Simulation summary

Compound, Space group, System, Method, Isotropic ¹¹B hyperfine coupling constant [MHz], Dipolar hyperfine coupling T of ¹¹B (A∥ = a_iso + 2T) [MHz], ¹¹B quadrupolar coupling constant CQ [MHz], Local spin population from Voronoi analysis [electrons]
h-boron nitride, P6_3/mmc, "vacancy on the boron sublattice adjacent to a silicon substitutional on boron, at the measured lattice, charge -1, spin 1/2, about C1 symmetry, nucleus: B with 3 N at 1.39 to 1.47 Å, 3.89 Å from the atom with the most spin", PBEsol on HSE06 geometries, 14.9, 4.12, 3.19, 0.016